First-principles data

tetragonal Fe6Co2N [I4/mmm, #139]; r2SCAN meta-GGA; spectral reflectance R(λ) at 450 nm 52 %; spectral reflectance R(λ) at 550 nm 53 %; spectral reflectance R(λ) at 633 nm 55 %; spectral reflectance R(λ) at 650 nm 55 %
monoclinic Y2Pd2Ge [C2/c, #15]; r2SCAN meta-GGA; spectral reflectance R(λ) at 450 nm 44 %; spectral reflectance R(λ) at 550 nm 50 %; spectral reflectance R(λ) at 633 nm 52 %; spectral reflectance R(λ) at 650 nm 53 %
tetragonal VNi15Si4 [P4/mmm, #123]; r2SCAN meta-GGA; spectral reflectance R(λ) at 450 nm 61 %; spectral reflectance R(λ) at 550 nm 68 %; spectral reflectance R(λ) at 633 nm 69 %; spectral reflectance R(λ) at 650 nm 69 %
rhombohedral SrLaTeSe [R3m, #160]; r2SCAN+rVV10; spectral reflectance R(λ) at 450 nm 16 %; spectral reflectance R(λ) at 550 nm 12 %; spectral reflectance R(λ) at 633 nm 13 %; spectral reflectance R(λ) at 650 nm 14 %